The (N_O + Si_Hf) complex in orthorhombic HfO2 [No. 29] (charge state 0, total spin 1/2, O site with CN = 3 (avg. O–Hf 2.10 Å), point group ≈ C1) was studied in DD-PBE0 on HSE06 geometries (remark: this charge is never the stable one; the electron may be partly the host's own), where its net spin on all the Hf atoms equals -0.01 electrons, its net spin on all the N atoms equals 0.84 electrons, its net spin on all the O atoms equals 0.18 electrons and its net spin on all the Si atoms equals -0.01 electrons.
Within HSE06 on r2SCAN geometries, an O atom (bonded to 2 In and 1 Ga; 1.83 Å from the defect) at interstitial H (charge +1; as a hydroxyl; nearest metals In at 2.5 Å, In at 2.6 Å, Ga at 2.6 Å, In at 3.0 Å and In at 3.3 Å) in amorphous InGaO_x (In/Ga = 2/1) (remark: such values missed their lab check; a learned potential made the glass) is found to have a quadrupole coupling C_Q of ¹⁷O of -3.31 MHz.
Within PBEsol ΔSCF on r2SCAN+rVV10 geometries, a C atom (in C6H15InN; bonded to 2 H and 2 C) of the adsorbed product of the step O-H* + InMe2(dmp) → O-InMe(dmp)* + CH4 (dmp = 3-dimethylaminopropyl) on hydroxyl-covered wurtzite-type ZnO(0001) bearing 5.6 bridge-bonded OH groups per square nanometer (adsorbed at a surface density of 0.92 × 10¹⁴ per cm²) (remark: its lab check passed, but had no case like this; the slab has an unscreened polarization field; the slab's own field lowers the top's lines by roughly 0.2 eV against the substrate's; the product may have lower forms) is found to have a core-level C 1s binding energy (from the vacuum level of the adsorbate-free surface, calibrated to one measured line) of 288.33 eV.
gaseous HfBr4 (name: hafnium tetrabromide) was studied in binary-encounter-Bethe (BEB) theory on G0W0 levels//ωB97X-D3(BJ) (remark: not checked against measurements), where its electron-impact ionization rate coefficient (Maxwellian electrons, kT = 2 eV) equals 5.5e-16 m³/s, its electron-impact ionization rate coefficient (Maxwellian electrons, kT = 3 eV) equals 5e-15 m³/s, its electron-impact ionization rate coefficient (Maxwellian electrons, kT = 5 eV) equals 3.3e-14 m³/s and its electron-impact ionization rate coefficient (Maxwellian electrons, kT = 10 eV) equals 1.6e-13 m³/s.
Ti(C6H4O2)(OH)(H2O)4⁺ (aq) (pentagonal bipyramidal, singlet, ligand bound by 2 phenolic O; ligand, in any protonation state: catecholate) was studied in ωB97M-V/SMD//B3LYP-D4 with no outer waters, where its intrinsic atomic orbital charge on Ti equals 1.52 e, its intrinsic atomic orbital charge on the catecholate ligand equals -0.90 e, its mean intrinsic atomic orbital charge per water ligand equals 0.18 e, its intrinsic atomic orbital charge on the hydroxide ligand equals -0.33 e and its intrinsic atomic orbital charge on the most positive H equals 0.442 e.
The S_O defect in monoclinic Ga2O3 (charge +4, on the O site with 3 Ga at 1.84 to 1.94 Å, atom: S with 2 O at 1.58 to 1.59 Å and 2 Ga at 2.39 to 2.40 Å, part of the defect) was studied in r2SCAN ΔSCF (remark: such values missed their lab check, which had only other elements; metastable, as the same atoms form a lower defect), where its core-level S 2p binding-energy shift (relative to S on O's site at charge 0) equals 6.17 eV, its initial-state part of the S 2p shift (relative to S on O's site at charge 0) equals 5.89 eV and its final-state (screening) part of the S 2p shift (relative to S on O's site at charge 0) equals 0.28 eV.
Within DFT (r2SCAN), an extra C atom in amorphous W2C (in one cell, at the highest saddle of the easiest endless path, with nearby atoms W 1.92, W 1.92, W 2.07, W 2.13 Å away, without zero-point energy) (remark: not checked against measurements; an unconverged hop may be higher; exchange with the host's own atoms wasn't searched, and may be easier; for H in metallic glasses such barriers are mostly above the measured ones; a learned potential made the glass) is found to have an activation energy of permeation (per atom, from diamond) of 2.49 eV and an activation energy of diffusion of 2.30 eV.
Within r2SCAN-D4//ωB97X-D3(BJ), gaseous LaCp2(SH) (name: bis(cyclopentadienyl)(sulfanyl)lanthanum) (remark: not checked against measurements) is found to have a vertical ionization energy of 7.76 eV, an adiabatic ionization energy of 7.50 eV, a vertical electron affinity of 0.58 eV, an adiabatic electron affinity of 0.71 eV and an anion vertical detachment energy of 0.71 eV.
Within hybrid DFT (HSE06), the (Hf_Al + Hf_Al) complex in wurtzite AlN [No. 186] (charge 0, spin 1, about Cs symmetry, nucleus: Al with 4 N at 1.84 to 1.90 Å, 3.19 Å from the atom with the most spin, mean of 2 alike) (remark: the ground state is unsure; the isotropic part lacks core polarization) is found to have an isotropic ²⁷Al hyperfine coupling a of 22.0 MHz and an axial ²⁷Al hyperfine coupling b (A∥ = a + 2b) of 1.30 MHz.
Within TASK on r2SCAN geometries, AlSb (space group F-43m) doped with 2.7×10²⁰ cm⁻³ Mg occupying 1.56% of the Al sublattice (ordered doping with neutral centers, lattice parameters constrained to undoped r2SCAN+rVV10 values, excluding spin-orbit coupling) (remark: not checked against measurements) is found to have an energy of the conduction valley at L relative to the band edge (undoped host) of 0.373 eV, a change on doping in the energy of the conduction valley at L relative to the band edge of -0.003 eV, an energy of the conduction valley at Γ relative to the band edge (undoped host) of 0.956 eV and a change on doping in the energy of the conduction valley at Γ relative to the band edge of -0.041 eV.
An In atom (bonded to 6 O; 2.82 Å from the defect) at interstitial H (charge -1; as a hydroxyl; nearest metals Zn at 2.1 Å, Zn at 2.4 Å, In at 2.7 Å, In at 2.8 Å and In at 2.9 Å) in amorphous In-Zn oxide (In:Zn = 2:1) was studied in DFT (r2SCAN) (remark: not checked against measurements; a learned potential made the glass; it may ionize in a larger cell; metals trap two of the electrons, and in HSE06 such forms are almost never as stable as charge +1; without the cell's charged background, about 0.2 eV higher per unit of positive charge; with the core hole its sign may differ), where its initial-state In 1s binding-energy shift (relative to its element's mean in the defect-free film) equals 0.88 eV and its initial-state In 1s binding-energy shift (relative to the same atom without the defect) equals 0.13 eV.
Within DFT (r2SCAN), rhodium interstitial in amorphous Si4O5N2 (q = 0, mean over supercells) (remark: a learned potential made the glass) is found to have a Bader charge of Rh (at the transition state of migration) of 0.09 e, a net spin moment (at the transition state of migration) of 1 μB, a distance from Rh to its nearest atom (at the transition state of migration) of 2.25 Å and a strain energy of the glass (at the transition state of migration) of 0.80 eV.
Os on Si's site in Mo3Si [Pm-3n] was studied in optB86b-vdW on r2SCAN geometries (remark: not checked against measurements), where its solution energy (against bulk Os and bulk Si) equals 1.74 eV.
a single Co adatom on Ni(111) under 1.5% of biaxial tension was studied in r2SCAN+rVV10 (remark: this method missed its lab check on metal adatoms), where its adsorption energy from the free atom (negative if bound) equals -3.671 eV.
Within r2SCAN+rVV10, the band of the rock of CH3 bonded to N (mixed with the antisymmetric N-C stretch of CH3 bonded to N; the 3rd highest in wavenumber of 3 such; 2 modes per cell) at the reacting site before the step SiMe3* → SiMe2* + Me* (earlier: SiMe3(NMe2) dissociates at its bond to NMe2) on bare Ru(0001) surface (supercell cross-section 1.0 nm²) (remark: not checked against measurements) is found to have an infrared intensity (per cell, field normal to the surface) of 0.0 km/mol.
Within DFT (r2SCAN), an O atom (bonded to 1 In, 1 Ga and 2 Zn; to 2 In, 1 Ga and 1 Zn without the defect; 2.57 Å from the defect) at interstitial H (charge -1; as H on metal; nearest metals Ga at 1.8 Å, In at 1.9 Å, Ga at 2.6 Å, In at 2.8 Å and Zn at 3.5 Å) in amorphous InGaZnO4 (cooled at 3 K/ps) (remark: such values missed their lab check; a learned potential made the glass; usually not the lowest form at this charge; includes a lasting rearrangement of the glass; the sign means little, as η is near 1) is found to have a quadrupole coupling C_Q of ¹⁷O of -3.07 MHz and a field-gradient asymmetry η of 0.99.
MoO2Br2 adsorbed on Si-terminated Mo5Si3(110) was studied in rev-vdW-DF2 (remark: this method missed its lab check on binding energies), where its harmonic free energy of adsorption at 10 Pa (200 °C) equals -1.43 eV, its harmonic free energy of adsorption at 10 Pa (300 °C) equals -1.12 eV and its harmonic free energy of adsorption at 10 Pa (400 °C) equals -0.82 eV.
interstitial H in amorphous In-Ga-Zn oxide (In:Ga:Zn = 1:2:1) (171-atom sample no. 2, Fermi level at the conduction band minimum, against ½H2) was studied in HISS (remark: a learned potential made the glass; not checked against measurements), where its formation energy at the most stable site (charge +1) equals -0.80 eV.
The (Mg_B + N_B) complex in hexagonal BN (at the measured lattice, charge -1, atom: N with 3 N at 1.39 to 1.52 Å, part of the defect) was studied in PBEsol ΔSCF on r2SCAN geometries (remark: such values missed their lab check), where its core-level N 1s binding-energy shift (relative to the perfect crystal) equals 2.07 eV.
W diffusion along the coincidence interface of Mo(001) with TiN(001) (matched at 8:9 surface cells, rotated by 45°, TiN strained by -0.7% and -0.7%) was studied in DFT (r2SCAN) (remark: this method missed its lab check; an idealized interface), where its activation energy including any defect formation (along [010]) equals 2.47 eV, its activation energy including any defect formation (along [-100]) equals 2.47 eV, its activation energy in the easiest direction minus the bulk's equals -2.25 eV and its activation energy in the easiest direction minus the bulk's, plus the segregation energy equals -2.09 eV.
Within rev-vdW-DF2, the reaction Ti(CH3CH(CH3)O)2* → Ti(CH3CH(CH2)O)(CH3CH(CH3)O)* + H* on Si/Ti-terminated C54-TiSi2(131) (axes a < b < c) (remark: the barrier may be too low, as DFT didn't follow the whole path) is found to have a C-H distance in the transition state (breaking bond) of 1.63 Å, a magnitude of the transition state's imaginary frequency (rigid slab) of 1012 cm-1, a net Bader charge on the adsorbate in the transition state of -0.18 e and a zero-point correction to the forward barrier of -0.16 eV.
polar orthorhombic (Pca21) Hf0.5Zr0.5O2 with Ba on 6.25% of the cation sites and compensating vacancies on 3.12% of the O sites ((111) film at -2% biaxial strain, one quasi-random Hf15Zr15Ba2O62 cell, lowest unconstrained path found for polarization reversal in 32 formula units) was studied in HSE06 on r2SCAN+rVV10 geometries (remark: not checked against measurements; the path passes a structure below both polar states), where its switching barrier equals 14.9 meV per formula unit.
a near-interface Hf-O bond (regular, non-defective) in the HfO2/Si(001) stack (1.7 Å into the amorphous HfO2 from interface 1, the upper (001) face of Si against HfO2, total charge 0, reaction: Hf-O + NH3 → Hf-NH2 + H-O) was studied in r2SCAN + harmonic transition-state theory (remark: one path at one site in one model; the bonds that change differ from those named; only H's modes are counted; no tunnelling; not checked against measurements), where its kinetic isotope effect on the forward rate, hydrogen over deuterium (at 125 °C) equals 1.6, its kinetic isotope effect on the forward rate, hydrogen over deuterium (at 400 °C) equals 1.4, its kinetic isotope effect on the reverse rate, hydrogen over deuterium (at 125 °C) equals 1.5 and its kinetic isotope effect on the reverse rate, hydrogen over deuterium (at 400 °C) equals 1.4.
The reaction O-Si(SiCl3)Cl2* + H2O → O-SiCl2(OH)* + SiHCl3 (co-reactant's ligand exchange; following O-H* + Si2Cl6 → O-Si(SiCl3)Cl2* + HCl; the grafted Si is bonded to one O of the surface; SiCl3 = trichlorosilyl) on α-cristobalite SiO2(101) surface with 4.9 single silanol groups/nm² (slab area 1.63 nm² per cell) was studied in transition-state theory on HSE06-D3(BJ)//r2SCAN+rVV10 (remark: r2SCAN+rVV10 missed its lab check on barriers; a higher saddle may lie on the way; other bonds change too), where its log10 of the rate constant of crossing the barrier in s⁻¹ (from the adsorbed state, 300 °C) equals -3.3 and its log10 of the rate constant of crossing the barrier in s⁻¹ (from the adsorbed state, 400 °C) equals -1.0.